First-principles data

## N7P4Rb (Pnma)
r2SCAN results
highest phonon frequency ω_max: 1366 1/cm
highest zone-center longitudinal optical phonon frequency: 1366 1/cm
⟨ωph⟩: 588 1/cm
Debye temperature from the mean phonon frequency: 1128 K
largest phonon band gap: 163 1/cm
ZPVE: 109.3 meV/atom